First-principles data

Q: What does DFT-PBEsol give for SmOI (samarium oxyiodide) (space group P4/nmm)?
A: The PBEsol energy gap between non-f states at the valency found in the Hubbard-I limit is 3.4 eV.